First-principles data

rhombohedral ZnSb2F12 (zinc hexafluoroantimonate) [R-3] was studied in r²SCAN+rVV10, where its formation energy from the elements equals -2.53 eV atom⁻¹.
monoclinic Tl2CdO2Cl4 [P2_1/m] was studied in HSE06, where its calculated band gap equals 2.53 eV.
Within r²SCAN, tetragonal Hf2Ni [I4/mcm] is found to have a formation energy from the elements of -0.32 eV atom⁻¹.
Within r²SCAN+rVV10, trigonal EuBe2As2 [P-3m1] is found to have a ρ of 5.84 g/cc, a formation energy with respect to competing phases of -72 meV/atom, a cohesive energy Ec of 4.02 eV atom⁻¹ and a total density of states (TDOS) at EF of 0.18 per eV per atom.
trigonal Ba2ThN2 [P-3m1] was studied in r²SCAN+rVV10, where its ρ equals 6.83 g/cc, its formation energy with respect to competing phases equals 58 meV/atom, its cohesive energy Ec equals 5.22 eV atom⁻¹ and its total density of states (TDOS) at EF equals 0.60 per eV per atom.
tetragonal ordered Mg0.75Zn0.25O [P4/mmm] was studied in HSE06, where its calculated band gap equals 4.53 eV.
SiO2 chabazite containing 10 –S– linkages was studied in r²SCAN-D4, where its ρ equals 1.75 g/cc.
tetragonal YZnAs2 [P4/nmm] was studied in r²SCAN, where its formation energy from the elements equals -0.80 eV atom⁻¹.
monoclinic NaBaBO3 [C2/m] was studied in r²SCAN, where its net spin moment equals 0.00 μ_B/atom.
monoclinic Cs2BeO2 [P2_1/c] was studied in r²SCAN+rVV10, where its net spin moment equals 0.00 μ_B/atom.
Within r²SCAN, tetragonal ScNbO4 (scandium niobate) [I-4] is found to have a ρ of 4.68 g/cc, a formation energy with respect to competing phases of 37 meV/atom and a cohesive energy Ec of 6.96 eV atom⁻¹.
cubic LaRhSb [F-43m] was studied in r²SCAN (remark: the magnetic order is undecided), where its maximum atomic magnetic moment μ_max equals 0.25 Bohr magnetons, its saturation magnetization equals 0.08 T, its absolute value of the spin polarization at EF equals 37 % and its energy gain of the FM state over the most stable alternative spin configuration equals 3 meV per magnetic atom.